An O atom (neighbours Ga at 1.82 Å (which has 4 O), In at 2.18 Å (6 O), In at 2.21 Å (6 O); 2.76 Å from the defect) at an O vacancy (charge 0; the missing O was bonded to 2 In and 1 Zn; nearest metals In at 1.4 Å, In at 2.1 Å, Zn at 2.2 Å, In at 3.2 Å and Zn at 3.3 Å) in amorphous oxide with a metal composition of In:Ga:Zn = 5:1:3 was studied in r2SCAN (remark: not checked against measurements; a learned potential made the glass; with the core hole its sign may differ), where its initial-state O 1s binding-energy shift (relative to its element's mean in the defect-free film) equals 0.15 eV and its initial-state O 1s binding-energy shift (relative to the same atom without the defect) equals 0.31 eV.